{"formula": "Zn15HgSi8O40", "sg": "P1", "xc": "HSE06", "theoretical band gap [eV]": 3.94}
{"formula": "Ta4Ru", "sg": "I4/m", "case": "(310) surface", "xc": "r²SCAN", "remark": "on (310), next to Ta", "barrier to splitting adsorbed H2O in r2SCAN [eV]": 0.31, "energy of H2O's fragments side by side in r2SCAN [eV]": -3.11, "transition-state energy for splitting H2O in r2SCAN [eV]": -0.551}